Computed values

1. rhodium(III) phosphate [Imma]: DFT-r2SCAN me* along b 0.39 m_0, electron effective mass along a 12 m_0, me* along c 17 m_0
2. Ra2PuN3 [Cmcm]: DFT-r2SCAN dNN(Pu–N) 1.95 angstrom, dNN(Ra–N) 2.94 angstrom
3. Sr3AlSbO7 [I4mm]: r²SCAN shifted to the HSE06 gap direct optical absorption onset E_onset at 1 μm⁻¹ 3.53 eV, calculated onset–gap separation (E_onset − E_gap) 0.67 eV, direct optical absorption onset E_onset at 10 μm⁻¹ 6.22 eV, α at 589 nm (direct transitions only) 0.00 per μm, theoretical maximum power conversion efficiency of a 0.5 μm thick solar cell from direct absorption 0.8 %
4. WMo2Te4Se2 [P-6m2]: r²SCAN+rVV10 energy offset between the first and second valence bands 0.03 eV